{"formula": "a-N40O20Si40", "case": "Cu interstitial, mean across sites", "xc": "r²SCAN", "remark": "the same calculation in HSE06 failed its lab check in oxides; a learned potential made the glass", "(2+/+) charge transition level above the VBM [eV]": -0.22, "(+/0) charge transition level above the VBM [eV]": 2.33, "(0/-) charge transition level above the VBM [eV]": 2.09, "(+/-) charge transition level above the VBM [eV]": 2.21}